Computed values

crystal & symmetry & case & functional & remark & result & observed \\
\hline
WMoS3Te & P3m1 & In substituting for W, 1 in 4 & r²SCAN+rVV10 & doubtful & calculated maximum bandgap in the neighbourhood of the Fermi energy 0.444 eV & - \\
SnZrPtSe6 & - & Bi_{Sn} defect in a sheet, 1 in 4 & GGA-PBEsol & - & lattice parameter a 6.454 angstrom; thickness excluding van der Waals radii 3.171 angstrom; doped-site bond distance d_avg, averaged over the 6 nearest neighbours 2.894 angstrom; change in the in-plane area per atom 0.837 % & - \\
monoclinic Ga2O3 & - & - & LDA & doubtful: it includes the strain energy of another functional's geometry & enthalpy of formation -2.13 eV/atom & formation enthalpy -1089 kJ/mol (298.15 K) \\
Fe2P-type Pt2Ge & P-62m, No. 189 & (10-10) surface plane, 11.7 Å film & GGA-PBEsol & - & surface energy per unit area 1.58 J/m² & - \\
tetragonal Nb2TaTiC4 & P4mm, No. 99 & V_{C}⁰ defect (next to 5 Nb and 1 Ti), 32-atom cell & r²SCAN+rVV10+SOC & - & density of states within about 0.4 eV of the Fermi energy 0.323 states/eV per atom & - \\
trigonal Al2CaSi2 & P-3m1, No. 164 & V_{Si}⁰ defect, under +1% of biaxial strain in the (0001) plane, 30-atom cell, from the pure elements & LDA & doubtful: it includes the strain energy of another functional's geometry & ΔEf 1.96 eV & - \\
monoclinic Bi4SeS5 & P21/m, No. 11 & - & GGA-PBEsol & doubtful & ε∞ (isotropic average) 16.02; zero-frequency electronic refractive index (directional average) 4.003 & - \\
rocksalt RbH & - & K on the Rb site, 1 in 27 & LDA & doubtful: it includes the strain energy of another functional's geometry & substitutional energy 0.01 eV & - \\